{"formula": "F-terminated amorphous SiO₂ (4.1 F nm⁻²)", "case": "intact adsorbed HfF4, surface concentration Γ = 0.69 nm⁻²", "xc": "r2SCAN on r2SCAN+rVV10 geometries", "remark": "one small patch, and a learned potential made the glass; the surface is metastable, as it has a lower form", "change in vacuum level on adsorption (after minus before) [eV]": 0.32}
{"formula": "rearranged form of bare monoclinic HfO2(001), then modified (O replaced by 2 F: 5.7 per nm²)", "case": "recoil ejection of F from the surface, kick along the outward normal to the F atom, which has 1 F-Hf bond to the surface and is outermost, 1.06 nm² cell at 0 K", "xc": "RPBE on r2SCAN geometries", "remark": "not checked against measurements", "vertical dissociation energy for removing a neutral fluorine atom at fixed geometry [eV]": 6.98}